First-principles data

With MACE-MPA-0+D3(BJ) (machine-learned potential), we obtain for ordered AlP$_{0.4}$As$_{0.4}$Sb$_{0.2}$ in R3m a stiffness matrix element C44 of 31.25 GPa.
Calculations on Zn$_{2}$GeTe$_{3}$ in P3m1 with LDA yield a stiffness matrix element C44 of -117.7 GPa.